{"formula": "Au2SO4", "sg": "Fddd", "case": "nanosheet, 4 layers", "xc": "HSE06", "conduction band minimum below the vacuum level [eV]": 3.77}
{"formula": "low-temperature covellite (CuS)", "case": "(001) slab, 5.5 Å film", "xc": "PBEsol", "work function [eV]": 4.83}
{"formula": "melilite-type Ba2ZnGe2O7", "case": "Ga incorporated on the Ge sublattice (GaGe), 1 in 4", "xc": "MACE-MPA-0+D3(BJ) (machine-learned potential)", "substitution energy E_sub [eV]": 1.29}
{"formula": "zircon-type YAsO4", "sg": "I41/amd", "xc": "LDA", "formation energy [eV atom⁻¹]": -2.63}